{"formula": "W4As3Te2Cl3", "sg": "Pm, No. 6", "xc": "PBE+D3(BJ)", "crystal density [g/cm³]": 8.554, "avg. NN distance rNN [Å]": 2.558, "lattice constant a [Å]": 5.997, "cell parameter along the b axis [Å]": 3.250, "c lattice constant [Å]": 13.25, "β (conventional cell) [degrees]": 96.45}
{"formula": "Rh2AgCu3", "sg": "Pm, No. 6", "xc": "PBEsol", "crystal density [g/cm³]": 10.68, "avg. NN distance rNN [Å]": 2.577, "lattice constant a [Å]": 4.570, "cell parameter along the b axis [Å]": 2.659, "c lattice constant [Å]": 6.452, "β (conventional cell) [degrees]": 90.74}
{"formula": "PbFCl-type LaOI", "sg": "P4/nmm", "xc": "PBE", "crystal density [g/cm³]": 5.312, "avg. NN distance rNN [Å]": 2.769, "lattice constant a [Å]": 4.162, "average I-site bond length (18 nearest neighbors) [Å]": 4.182, "experiment": "a = 4.144, c = 9.126 Å (PbFCl type)"}
{"formula": "NbSiC2", "sg": "P63mc, No. 186", "xc": "PBEsol", "crystal density [g/cm³]": 4.956, "avg. NN distance rNN [Å]": 1.955, "lattice constant a [Å]": 3.186, "c lattice constant [Å]": 11.05, "average Nb-site bond length (4 nearest neighbors) [Å]": 2.069}